[PET-OMat-S (machine-learned potential)] Co9PtNi2 (space group P4/mmm), +4.5% biaxial strain in the (001) plane: strain energy per atom = 26.64 meV per atom, average in-plane stress (tensile positive) = 7.756 GPa
[PBEsol] Zr2SnSiO8 (space group I-4m2), -1% biaxial strain in the (001) plane: CBM effective mass = 0.73 m_0